NiAs-type IrSn (P63/mmc), external pressure of 1.5 GPa by DFT (PBEsol) => min. optical phonon freq. at Γ (imag. as negative) 107.0 cm^-1
AuCNS (R3m) by r2SCAN meta-GGA => min. optical phonon freq. at Γ (imag. as negative) -88.70 cm^-1, average high-frequency dielectric constant 4.753, orientationally averaged refractive index in the long-wavelength limit 2.180
strontium lanthanum silver silicide SrLaAg2Si2 (P-3m1), in the SrLaAg2Ge2 lattice by SevenNet-l3i5 (machine-learned potential) => min. optical phonon freq. at Γ (imag. as negative) 71.03 cm^-1
lead magnesium hydride PbMg2H6 (P4/mmm) by AM05+SOC => min. optical phonon freq. at Γ (imag. as negative) -151.8 cm^-1